Crystal, Symmetry, System, Functional, Remark, Result
Hf5MoRu4, P4/mmm, "(110) surface, 9.1 Å film", HSE06, doubtful: it includes the strain energy of another functional's geometry, surface energy 2.65 J/m²
InMnCsCl6, P312, -, r2SCAN, -, electron effective mass 1.03 electron masses
Al2Ti6C(111) slab, Fm-3m, d_slab = 9.4 Å, LDA, doubtful: it includes the strain energy of another functional's geometry, surface energy 2.19 J/m²
NiLaGe, P6_3/mmc, "neutral La vacancy defect (v_La), 24-atom cell, chemical potentials of the pure elements", SCAN, doubtful: it includes the strain energy of another functional's geometry, formation energy 4.67 eV
B4 MgS(11-20) slab, -, d_slab = 18.1 Å, r2SCAN+D4, doubtful: it includes the strain energy of another functional's geometry, surface energy 0.73 J/m²
Al2Ir3Mn(10-10) slab, P-3m1, d_slab = 14.7 Å, PBEsol, -, magnetic moment 0.64 μB per atom
Ag2GeS3(100) slab, Imm2, d_slab = 5.7 Å, HSE06, -, surface energy 0.24 J/m²
Ni3Mn(0001) slab, P6_3/mmc, d_slab = 4.0 Å, PBEsol+SOC, doubtful: it includes the strain energy of another functional's geometry, surface energy 2.23 J/m²
InSc2YN4, P2/m, -, TASK, -, electron effective mass 0.36 electron masses
Sc2RuZn4, P4/nmm, "Zr substituting for Sc (10-fold site), 1 in 8", MACE-MPA-0 (machine-learned potential), -, substitution energy 0.25 eV
Mg2Sc3Pd3, P63/mcm, -, r2SCAN, -, lattice constant a 7.932 Å; lattice constant c 5.510 Å
Pb6S2SeTe3, C2/m, "neutral S vacancy, 36-atom cell", M08-HX, doubtful, theoretical widest gap near the Fermi level 2.242 eV
Pt3Sc2Ca, P4/mmm, "Ag substituting for Pt (Ag_Pt) (14-fold site), 1 of 12 replaced", WC, -, density of states within about 0.4 eV of the Fermi level 0.534 states/eV per atom
stannite HgCu2SiTe4, -, "Se substituting for Te (Se_Te), 1 of 16 replaced", PBEsol, -, theoretical gap between filled and empty levels 0.000 eV
Zn11NiY, P-1, -, r2SCAN+rVV10, -, density of states within about 0.4 eV of the Fermi level 0.345 states/eV per atom
oP10-FeB4(001) slab, -, d_slab = 7.5 Å, PBEsol, -, surface energy 2.87 J/m²
PtZr2Si2, C2/m, "Ti substituting for Zr (Ti_Zr), 1 of 14 replaced", r2SCAN, -, substitution energy 0.73 eV
AlZn3Zr4(110) slab, P4/mmm, d_slab = 6.5 Å, PBEsol, -, surface energy 1.76 J/m²
Y3O, P6_322, "neutral native O interstitial (O_i), 24-atom supercell, Y-rich conditions", PBEsol, -, formation energy -0.05 eV
GaAl3In2Te5Se, Cm, -, rev-vdW-DF2, -, volume 31.8 Å³ per atom
CoFe3Mn(010) slab, Imm2, d_slab = 3.5 Å, r2SCAN, -, work function 4.71 eV
ordered In0.75Ga0.25As0.625Sb0.375, Pm, -, HSE06, -, theoretical gap between filled and empty levels 0.083 eV
CoFe5Mn2(100) slab, I4mm, d_slab = 9.8 Å, PBEsol, -, surface energy 3.00 J/m²
SnAl2SrBa2O9, P-3m1, -, MACE-MPA-0 (machine-learned potential), -, shear modulus (Hill average) 71.98 GPa; Young's modulus (Hill average) 184.5 GPa; elastic constant C11 243.7 GPa; elastic constant C12 96.56 GPa; elastic constant C13 86.50 GPa; elastic constant C33 240.8 GPa
Nb2Ta6Ti(11-20) slab, P-3m1, d_slab = 4.6 Å, HSE06, -, theoretical band gap 0.00 eV
Ni2CaO5(100) slab, Pmmn, d_slab = 8.9 Å, r2SCAN, -, ionization energy 4.50 eV
ordered In0.5Ga0.5S0.125Se0.875, Cm, "Sn substituting for Ga (Sn_Ga) (site 1 of 4), 1 of 8 replaced", rVV10, -, theoretical gap between filled and empty levels 0.000 eV
Ca2RhPt3Si4, C222, "Hf substituting for Ca, 1 in 6", r2SCAN, -, substitution energy 0.83 eV
Sc2FeCo3, P63/mmc, "(10-10) surface, 12.6 Å film", PBEsol, -, density of states within about 0.2 eV of the Fermi level 1.154 states/eV per atom; spin polarisation near the Fermi level -41.16 %; largest spin moment on one atom 2.061 μB
MgTa2O6, P42/mnm, "Sn substituting for Ta, 1 in 8", r2SCAN, -, substitution energy 6.82 eV
SrCaIr2Si2, P4mm, -, HSE06, -, density of states within about 0.4 eV of the Fermi level 0.390 states/eV per atom
Hf3Y5N8, R-3m, "neutral Y vacancy defect (v_Y) (site 1 of 3), 32 atoms per supercell", WC, -, density of states within about 0.4 eV of the Fermi level 0.132 states/eV per atom